Simulation summary

Compound  Symmetry  Theory  Remark  c44 [GPa]  Largest local magnetic moment (spin contribution) [μB]  Poisson's ratio (Voigt–Reuss–Hill average)  Polycrystalline longitudinal sound velocity [km s⁻¹]  Speed of sound (shear waves, polycrystal) [km s⁻¹]  Debye temperature from elastic constants [K]
Ni3O6Se  R3, rhombohedral  DFT-PBEsol  not the ground state  77.30  1.540  0.316  7.056  3.660  574.2